DFT results

Al self-diffusion along the Σ13 (510)[001] symmetric tilt grain boundary in fcc Al by PBEsol (remark: the same calculation in r2SCAN missed its lab check) -> vacancy migration barrier along [001] (Al vacancy) 0.24 eV, vacancy migration barrier along [1-50] (Al vacancy) 0.83 eV, aluminum self-interstitial migration barrier, [001] direction 0.00 eV, aluminum self-interstitial migration barrier, [1-50] direction 0.82 eV